DFT results

MACE-MPA-0 (machine-learned potential) predicts that MgP2O6 [P42/mnm] has a bulk modulus B of 230 GPa. PBE predicts that tetragonal CoSi2 [No. 139] has a bulk modulus B of 171 GPa. In the lab, CoSi2 (Fm-3m) shows a bulk modulus of 158 GPa (298 K, 660 A film on Si(100), from fitted C11 and C12, Brillouin scattering). MACE-MPA-0 (machine-learned potential) predicts that cubic V6AuSi [No. 200] has a bulk modulus B of 160 GPa. r²SCAN predicts that B2 HfPt [Pm-3m] has a bulk modulus B of 196 GPa. rev-vdW-DF2 gives monoclinic TiPtS2Se2 [No. 10] a bulk modulus B of 38 GPa. SevenNet-l3i5 (machine-learned potential) gives tetragonal Cu2TlGaS4 [No. 82] a bulk modulus B of 67 GPa. PET-OMat-S (machine-learned potential) predicts that tetragonal Fe2CoNi [No. 123] (remark: doubtful: it relaxed to a cell whose proportions differ from the given one's by over 8%) has a bulk modulus B of 168 GPa. r²SCAN gives cubic CdSe [No. 216] (on the lattice of HgSe) a bulk modulus B of 46 GPa. In the lab, unstrained CdSe (P63mc) shows a bulk modulus of 53 GPa. PET-OMAD-S (machine-learned potential) gives orthorhombic In2BP2As [No. 44] a bulk modulus B of 78 GPa. PBE+D3 predicts that tetragonal Ba2HgZnO4 [No. 123] has a bulk modulus B of 52 GPa. PET-OMat-S (machine-learned potential) predicts that trigonal InScN2 [No. 156] has a bulk modulus B of 128 GPa. PBE+D3 predicts that tetragonal Ga3As2Sb [No. 119] has a bulk modulus B of 58 GPa.